DFT results

According to DFT (PBEsol), a (0001)-oriented slab of Ga<sub>13</sub>C<sub>2</sub> (ca. 12 Å thick, outermost gallium exchanged for aluminum) (remark: doubtful: the gap is so narrow that the bands may be crossed or inverted) has a theoretical smallest direct gap of 0.362 eV.
According to rev-vdW-DF2, the neutral vanadium vacancy in rock-salt VC (supercell size: 32 atoms) has a density of states within about 0.4 eV of the Fermi energy of 0.504 states/eV per atom.
According to MACE-MPA-0+D3(BJ) (machine-learned potential), a neutral Li interstitial in rock-salt CdS [Fm-3m] (32-atom cell, Cd-rich) has a ΔE<sub>f</sub> of -1.0 eV.
According to PBE+D3(BJ), a neutral missing selenium atom in Sb2SSeTe [R3m, #160] (supercell size: 35 atoms) has a theoretical E<sub>LUMO</sub> − E<sub>HOMO</sub> of 0.068 eV.